DFT results

When Pb substituting for Ge (site 3 of 3) in Y2Pt3AlGe4 in P-4m2 (1 in 16) is calculated with DFT-PBEsol, the electronic density of states near the Fermi level (within about 0.4 eV) is 0.301 states/eV per atom.
We ran DD-r2SCANH on Sb_Zn in ZnMgS2 in No. 115 (on 1 of 8 sublattice sites) (remark: doubtful) and found that its calculated largest gap near EF is 1.907 eV.
When Li4Rb4SeSTe2 in No. 107 is calculated with PET-OMat-S (machine-learned potential), the polycrystalline shear wave velocity is 1.870 km/s and the Debye temperature from elastic wave velocities is 200.1 K.
We ran DFT-HSE06 on the (10-10) face of InCuY in No. 189 (d_slab = 6.4 Å) and found that its vacuum work function is 3.18 eV.